Task: estimate the HSEsol result for a (10-10)-oriented film of CaSr4Ba7 (approximately 12 Å thick, indexed in the ordered unit cell, with K on the outermost Ba sites).
Answer: calculated band gap 0.00 eV